Computed values

HSE06 ΔSCF on r2SCAN+rVV10 geometries gives a C atom (in C7H11HfN; bonded to H, 2 C and Hf; one of 5 alike) of the adsorbed product of the step O-Hf(C5H5)(NMe2)2* + H → O-Hf(C5H5)(NMe2)* + HNMe2 (earlier: HfCp(NMe2)3 binds at O-H and loses NMe2 as HNMe2) on α-cristobalite SiO2(101) slab with single (Q3) silanols at a coverage of 4.9 nm⁻² (at a coverage of 0.61/nm²) (remark: not checked against measurements; the product may have lower forms) a C 1s XPS chemical shift vs. C bonded to H, 2 C and Hf in the free HfCp(NMe2)3 molecule of -0.26 eV.